First-principles data

zircon (ZrSiO<sub>4</sub>), Ta<sub>i</sub> migration, path: the lowest for long-range travel along one line, charge +2 | DFT (r2SCAN) (remark: the supercell may bias an open shell's anisotropy; not checked against measurements) | ΔP<sub>min</sub>, lowest principal value of the transition-state elastic dipole tensor less the orientational average of the ground-state one (P > 0 for expansion): -9.4 eV | intermediate principal value of the saddle-point elastic dipole tensor relative to the orientation-averaged ground state (positive = expansive): 1.8 eV | ΔP<sub>max</sub>, largest principal elastic dipole of the transition state after subtracting the orientation-averaged ground-state dipole (positive for dilatation of the crystal): 7.0 eV
C-type scandium sesquioxide, La<sub>i</sub> migration, path: the lowest for long-range travel, charge +3 | DFT (r2SCAN) (remark: a rival form or path lies close; not checked against measurements) | ΔP<sub>min</sub>, lowest principal value of the transition-state elastic dipole tensor less the orientational average of the ground-state one (P > 0 for expansion): 2.4 eV | intermediate principal value of the saddle-point elastic dipole tensor relative to the orientation-averaged ground state (positive = expansive): 8.7 eV | ΔP<sub>max</sub>, largest principal elastic dipole of the transition state after subtracting the orientation-averaged ground-state dipole (positive for dilatation of the crystal): 12.6 eV
c-boron nitride, B-vacancy-assisted migration of B-site Zr, path: the lowest for long-range travel, charge -2 | DFT-PBEsol (remark: not checked against measurements) | ΔP<sub>min</sub>, lowest principal value of the transition-state elastic dipole tensor less the orientational average of the ground-state one (P > 0 for expansion): -22.4 eV | intermediate principal value of the saddle-point elastic dipole tensor relative to the orientation-averaged ground state (positive = expansive): 6.0 eV | ΔP<sub>max</sub>, largest principal elastic dipole of the transition state after subtracting the orientation-averaged ground-state dipole (positive for dilatation of the crystal): 25.3 eV
B1 magnesium monoxide, Cr<sub>i</sub> migration, path: the lowest for long-range travel, charge +1 | hybrid DFT (HSE06) (remark: the supercell may bias an open shell's anisotropy; not checked against measurements) | ΔP<sub>min</sub>, lowest principal value of the transition-state elastic dipole tensor less the orientational average of the ground-state one (P > 0 for expansion): -16.9 eV | intermediate principal value of the saddle-point elastic dipole tensor relative to the orientation-averaged ground state (positive = expansive): 6.4 eV | ΔP<sub>max</sub>, largest principal elastic dipole of the transition state after subtracting the orientation-averaged ground-state dipole (positive for dilatation of the crystal): 12.2 eV
quartz-type germanium(IV) oxide, Ar<sub>i</sub> migration, path: the lowest for long-range travel along one line, charge 0 | DFT (r2SCAN) (remark: not checked against measurements) | ΔP<sub>min</sub>, lowest principal value of the transition-state elastic dipole tensor less the orientational average of the ground-state one (P > 0 for expansion): -6.7 eV | intermediate principal value of the saddle-point elastic dipole tensor relative to the orientation-averaged ground state (positive = expansive): 1.7 eV | ΔP<sub>max</sub>, largest principal elastic dipole of the transition state after subtracting the orientation-averaged ground-state dipole (positive for dilatation of the crystal): 6.3 eV